Calculated properties

When In2SiSe3 (P-1) is calculated with r²SCAN+rVV10, the C$_{11}$ is 33.0 GPa, the C$_{12}$ is 10.8 GPa, the C$_{13}$ is 10.9 GPa, the C$_{22}$ is 31.9 GPa, the C$_{23}$ is 10.9 GPa and the C$_{33}$ is 40.5 GPa.

We ran r²SCAN+U on orthorhombic RhCoSr$_2$O$_5$ (Cmc2$_1$) and found that its C$_{11}$ is 252 GPa, its C$_{12}$ is 54.6 GPa, its C$_{13}$ is 69.5 GPa, its C$_{22}$ is 79.3 GPa, its C$_{23}$ is 61.5 GPa and its C$_{33}$ is 127 GPa.